Simulation summary

formula & symmetry & case & functional & remark & result & experiment \\
\hline
PdNi₃(110) & Pmmm & film thickness 8.3 Å & PBEsol & - & density of states within about 0.2 eV of the Fermi energy 1.743 states/eV per atom; spin polarisation in the vicinity of the Fermi level -80.39 %; highest spin moment of any atom 0.747 μ_B & - \\
Cu(001) & - & film thickness 10.9 Å & PBEsol & doubtful: it includes the strain energy of another functional's geometry & surface energy σ 1.77 J/m² & Cu (Fm-3m): mean surface energy 1.65 J/m² \\
MgZn₂O₃ & P3m1 & magnesium-site lithium (site 1 of 2), 1 out of 6 & r²SCAN & - & energy of substitution 3.66 eV & - \\
HfTiO₄(010) & P2/c & film thickness 11.2 Å & HSE06 & - & calculated bandgap 4.85 eV & HfTiO4 (orthorhombic, Pbcn): optical gap 3.42 eV (film, annealed, indirect allowed transition, XPS Hf:Ti 0.38:0.62, optical absorption) \\
Bi3SbSe3Te3 & Cm & - & r2SCAN+D3(BJ) & - & average spacing between neighboring layers 10.10 Å & - \\
beta-Si₃N₄(0001) & - & film thickness 5.9 Å & PBE+D3(BJ) & doubtful: it includes the strain energy of another functional's geometry & surface energy σ 2.91 J/m² & Si3N4 (phase not stated): mean surface energy 1.8 J/m² (powder, clean, not oxidised) \\
Li2RuSb2 & Cmcm & (010) surface, 14.0 Å film & PBEsol & - & work function φ 3.90 eV & - \\
AlTaO₄ & Pbcn & neutral hydrogen interstitial, 48-atom supercell, referenced to the pure elements & r²SCAN & - & formation energy E_f 1.61 eV & - \\
Sc2AlGaN4 & Cm & - & GW (G0W0 from PBE) & - & calculated bandgap 2.15 eV & - \\
TaMoS₂Se₂ & P-6m2 & tantalum-site bismuth, 1 out of 4 & PBE+D3(BJ) & - & energy of substitution 4.65 eV & - \\
Li₂AuP & P-3m1 & neutral gold-site vacancy, (0001) biaxial strain ε = +1.2% (indexed on the ordered crystal's axes), 72 atoms per cell, elemental reference states & TPSS & doubtful: it includes the strain energy of another functional's geometry & formation energy E_f 0.20 eV & - \\
Nb₅CN₄(001) & I4/m & film thickness 8.8 Å & PBE & - & density of states within about 0.2 eV of the Fermi energy 0.497 states/eV per atom & - \\
2H-WTe2 & P63/mmc & sheet, 1 layer & PET-OMat-S (machine-learned potential) & doubtful: it includes the strain energy of another functional's geometry & formation energy per atom -0.08 eV atom⁻¹ & - \\
Sc2PdCdZn2 & Amm2 & - & PET-OMAD-S (machine-learned potential) & - & incompressibility 99 GPa & - \\
CsRbH₄P₂O₈ & Pm & - & revPBE & doubtful: it includes the strain energy of another functional's geometry & E_mix (ref. CsH₂PO₄ and RbH₂PO₄, both P21/m) 1.511 meV atom⁻¹ & - \\
Co3Ni2Si10 & C2/m & (100) surface, 11.0 Å film & PBE & - & mean nearest-neighbor separation 2.303 Å; slab thickness between the outermost nuclei 9.786 Å; minimum interatomic distance 2.279 Å & - \\